{"formula": "Pt(111)-supported Pt₃Sn with an intermediate ruthenium layer (strain −2%, temperature 100 °C)", "xc": "RPBE harmonic vibrations", "ν_C–O (on-top CO) [cm-1]": 2056}